| Compound | Symmetry | Functional | Remark | Magnetic moment [Bohr magnetons per atom] |
|---|---|---|---|---|
| discandium carbide | P-3m1, No. 164 | LDA | - | 0.00 |
| TaCu2AgSe4 | P-42m, No. 111 | r2SCAN+rVV10 | - | 0.00 |
| AuCu3-type Ir3U | - | r2SCAN | the magnetic order is undecided | 0.13 |
| CdRhBa | C2/m, No. 12 | r2SCAN | - | 0.00 |
| LiNi6Si4 | P-6m2 | r2SCAN | - | 0.00 |
| Li11ZrSb5 | Cm | r2SCAN | - | 0.00 |
| Co3Zr3Sb3H2 | P-62m, No. 189 | r2SCAN | - | 0.18 |
| MoW7Se16 | P-6m2, No. 187 | r2SCAN+D4 | - | 0.00 |
| chalcopyrite BeSiAs2 | - | r2SCAN+rVV10 | - | 0.00 |
| Zn3BeSe4 | P-43m | r2SCAN | - | 0.00 |
| SnCu4Ge | Cmcm, No. 63 | PBEsol | - | 0.00 |
| NbS2BrCl | P-1, No. 2 | r2SCAN+rVV10 | - | 0.00 |
| IrHfBa2O6 | Fm-3m, No. 225 | r2SCAN | - | 0.10 |
| Ba2OTe | P4/nmm, No. 129 | r2SCAN | - | 0.00 |
| Y3MgAl | Cmcm | PBEsol | - | 0.00 |
| GaSiO3 | P-31m, No. 162 | r2SCAN0 | - | 0.00 |
| SrTiAs2O8 | C2/m, No. 12 | r2SCAN | - | 0.00 |
| beta-KSiH3 | Pnma | r2SCAN+rVV10 | - | 0.00 |
| InBaSb | Pnma, No. 62 | r2SCAN+rVV10 | - | 0.00 |
| Ga9Ni2K | P6/mmm, No. 191 | r2SCAN | - | 0.00 |
| ScMo | Pm-3m | r2SCAN | - | 0.00 |
| calcium pyroantimonate | Imma, No. 74 | r2SCAN+U | - | 0.00 |
| Al5Mn2Sc | I4/mmm, No. 139 | r2SCAN | - | 0.00 |
| WOI2Br | C2/m, No. 12 | HSE06 | the magnetic order is undecided | 0.00 |
| indium(I) iodide | Cmcm, No. 63 | r2SCAN+rVV10 | - | 0.00 |
| Y2CoSi2 | C2/m | r2SCAN | the magnetic order is undecided | 0.26 |
| Pt7Ba3B2 | R-3m, No. 166 | r2SCAN | - | 0.00 |
| AlGa3Se4 | P63mc, No. 186 | r2SCAN+rVV10 | - | 0.00 |
| Mg2CdTeSe2 | Cmc21 | B3LYP | - | 0.00 |
| RhLa3Se2 | C2/m, No. 12 | r2SCAN | - | 0.00 |
| PbRbAsO4 | P21/m, No. 11 | r2SCAN+rVV10 | - | 0.00 |
| cuspidine-type Ga2Gd4O9 | - | HSE06 | the magnetic order is undecided | 0.00 |